Compound  Space group  Functional  Minimum center-to-center spacing of two waveguides at a wavelength of 532 nm [nm]
LaGaN2  P21/c, No. 14  MPB, on r²SCAN with the gap of HSE06  563
Ba2CaO3  P-3m1, No. 164  MPB, on r²SCAN with the gap of HSE06  1038